Within r²SCAN, alpha-quartz SiO2 [P3221] is found to have a lowest optical phonon frequency at Γ (imaginary shown as negative) of 129.4 cm⁻¹, an average lattice thermal conductivity at 300 K of 6.904 W/m·K, an in-plane (⊥ c) lattice thermal conductivity at 300 K of 5.362 W/m·K, a c-axis component of the lattice thermal conductivity tensor at 300 K of 9.988 W/m·K and a mean κ_lat of the monoisotopic crystal at T = 300 K of 6.920 W/m·K. When SiO2 (P3221) is measured, the thermal conductivity is 8.8 W/(m K) (quartz, 283 K), the thermal conductivity is 6.23 W/(m K) (α-quartz, single crystal, in the basal plane, 323 K) and the thermal conductivity is 12 W/(m K) (quartz, along c, normal conditions).

Within HSE12s+SOC, RbTlO [R3m] is found to have a lowest optical phonon frequency at Γ (imaginary shown as negative) of 56.00 cm⁻¹.

Fr2NaH3 [I4/mmm] was studied in r²SCAN, where its lowest optical phonon frequency at Γ (imaginary shown as negative) equals -301.0 cm⁻¹, its mean high-frequency relative permittivity equals 3.277, its isotropically averaged refractive index n(λ → ∞) equals 1.810 and its birefringence Δn (ne − no) equals 0.013.

Within rigid-ion Morse (force field), SrZnO2 [Pnma] (at 8 GPa) is found to have a lowest optical phonon frequency at Γ (imaginary shown as negative) of 35.22 cm⁻¹.